First-principles data

Q: What does r2SCAN give for CsK2AuO2 (#62)?
A: The phonon cut-off frequency ν_max is 612 1/cm, the highest LO phonon frequency at Γ is 612 1/cm, the centroid of the phonon DOS is 173 1/cm, the equivalent Debye temperature for the first phonon frequency moment is 332 K, the largest gap in the phonon spectrum is 228 1/cm and the zero-point energy is 32.2 meV atom⁻¹.

Task: estimate the r²SCAN+rVV10 result for Ac2SiI2 (R-3m) (at 600 K).
Answer: median speed of the phonons responsible for heat conduction along the hardest heat-flow direction 0.69 km s⁻¹ and τ_median of heat carriers along the axis of smallest κ 24 ps

Q: What does r²SCAN + spin-orbit coupling give for hole transport in ZnBeTe2 (#31)?
A: The S (600 K, doping 1e+18 cm⁻³) is 496 uV/K, the S (600 K, doping 1e+19 cm⁻³) is 303 uV/K, the S (600 K, doping 1e+20 cm⁻³) is 146 uV/K and the S (600 K, doping 1e+21 cm⁻³) is 54 uV/K.

Q: What does r2SCAN give for rock-salt TiN (Fm-3m) (at 300 K) (remark: metallic, and in good metals electrons carry most of the heat; the lattice part leaves out scattering by electrons, so may be too high)?
A: The κel at 300 K from the Wiedemann–Franz relation is 44 W m-1 K-1, the lattice thermal conductivity is 90 W m-1 K-1, the lattice thermal conductivity without isotope scattering is 130 W m-1 K-1, the lattice thermal conductivity of a polycrystal with 100 nm grains is 31 W m-1 K-1, the lattice thermal diffusivity is 28 mm²/s, the ρc_v is 3.22 MJ/(m³ K) and the anharmonic phonon linewidth as a percentage of phonon frequency (weighted by heat capacity) is 1.3.
When it is measured, the thermal conductivity is 29.3 W/(m K).